Computed values

Task: estimate the PBEsol result for interstitial O in a Mo(110)/m-HfO2(010)/Mo(110) stack (1.4 Å from the terminating plane of the electrode at interface 2, density per area 9.4×10¹³ cm⁻²) (remark: one site in one model).
Answer: defect-to-electrode electron transfer (Bader charge analysis) -0.79 and Bader partial charge of O -1.27 e

Task: estimate the PBEsol result for C on O's site in a stack of monoclinic HfO2(010) between TiN(001) electrodes with 3.7 more O per nm² (2.2 Å from the electrode's outer plane at interface 1, at a site bonded to 2 Hf + 1 Ti, 9.4×10¹³ per cm²) (remark: one site in one model).
Answer: defect-to-electrode electron transfer (Bader charge analysis) -0.42 and Bader partial charge of C -1.67 e

Q: What does PBEsol give for Si on Hf's site in a stack of amorphous HfO2 and amorphous SiO2 between TiN(001) electrodes with 1.7 more O per nm² (3.4 Å from the electrode's outer plane at interface 1 (with the amorphous HfO2), in the amorphous HfO2, at a site bonded to 1 N + 6 O, 8.6×10¹³ per cm²) (remark: one site in one model)?
A: The defect-to-electrode electron transfer (Bader charge analysis) is -0.03 and the Bader partial charge of Si is 3.19 e.

Task: estimate the LAK result for Ti_Si in an amorphous-SiO2 stack between Ru(0001) electrodes carrying 1.1×10¹⁴ additional O per cm² (2.6 Å from the outermost electrode plane at interface 1, site bonded to 4 O, 10.5×10¹³ cm⁻²) (remark: one site in one model).
Answer: defect-to-electrode electron transfer (Bader charge analysis) 0.00 and Bader partial charge of Ti 2.28 e